Calculated properties

DFT-r2SCAN gives a (170) slab of La-Pt-In compound LaPtIn2 in Cmcm, no. 63 a WF of 3.3 eV.

G0W0@r²SCAN gives Bi2F4S in P-3m1, no. 164 a one-shot GW band gap of 3.36 eV.

r²SCAN+U predicts that Ra3Mo2O9 in R-3c has a bulk modulus B of 72 GPa.

HSE06, as a correction to r²SCAN+rVV10 gives AcAsS(001) in Pnma, no. 62 (remark: about 1.4 eV less on a face of like energy) a HSE06 ionisation potential (IP) for the lowest-energy facet of 5.22 eV and a HSE06 electron affinity of 4.23 eV.